Computed values

1. benzene chromium tricarbonyl in P2$_{1}$/m, external pressure of 1 GPa: rVV10 computed band gap 2.91 eV
2. Al$_{3}$Rh$_{5}$ in Cmmm, (010) in-plane biaxial strain of +2%, no out-of-plane cell relaxation: r2SCAN computed band gap 0.00 eV
3. KLiTlAs in R3m: PBEsol computed band gap 0.53 eV
4. Fe$_{2}$YSrO$_{5}$ in P4/mmm: HSE12s computed band gap 0.00 eV
5. HfCoGa2 in Cmcm: r2SCAN computed band gap 0.00 eV
6. Sr$_{3}$GeO in Pnma: MN12-SX computed band gap 0.81 eV
7. AlInIr$_{2}$Ti$_{2}$Mg$_{2}$ in P-4m2: HSEsol computed band gap 1.22 eV
8. NiPdFe$_{3}$Mn$_{3}$ in Cmcm, external pressure of 1.5 GPa: PBEsol computed band gap 0.00 eV